DFT results

compound	symmetry	case	method	remark	result
NiAl3	No. 62	native aluminum interstitial (Al_i)	r²SCAN + transition-state theory with r²SCAN vibrations	this method missed its lab check on diffusion in compounds; its lowest form is Al on Ni's site plus Ni interstitial	log₁₀ of the defect's own diffusivity parallel to a (cm²/s, not multiplied by defect concentration) at 300 °C -7.7
extra Al atom adsorbed on the terminating Al/Zr layer of CrB-type ZrAl(001)	-	ideal bulk-truncated surface	r²SCAN + transition-state theory with r²SCAN vibrations	this method missed its lab check on pure metals' adatoms; may include the magnetism of the slab's underside; no saddle was resolved above the path's highest minimum; the saddle point is unconfirmed; uses lower magnetic states in which it wasn't relaxed; this ideal face wouldn't be stable in equilibrium	log10 of the defect diffusion coefficient in cm²/s at 300 °C perpendicular to [100] -17.3
NiSi	Pnma	Ni vacancy	RPBE + transition-state theory with r²SCAN vibrations	the same calculation in r2SCAN missed its lab check on diffusion in compounds; a lower path may exist	log10 Dd ∥ b (defect diffusivity in cm²/s, T = 300 °C) -17.3
the Al adatom on Al-terminated C15 Al2Sc(111)	-	ideal cut, lowest-energy termination	RPBE + transition-state theory with r²SCAN vibrations	the same calculation in r2SCAN missed its lab check on pure metals' adatoms	log₁₀(Dd / cm² s⁻¹) at 300 °C -8.3; log10 of the mass-transfer surface diffusivity δs·Ds in cm^3/s at 100 °C, stoichiometric composition -29.5; log10 of the mass-transfer surface diffusivity δs·Ds in cm^3/s at 300 °C, stoichiometric composition -22.4; log10 of the mass-transfer surface diffusivity δs·Ds in cm^3/s at 400 °C, stoichiometric composition -20.5